Computed values

## InGaS2 (P21/m)
DFT-PBEsol results
formation energy from the elements: -0.50 eV/atom

## Cd4BeSe5 (I-4)
MACE-MPA-0 (machine-learned potential) results
formation energy from the elements: -0.64 eV/atom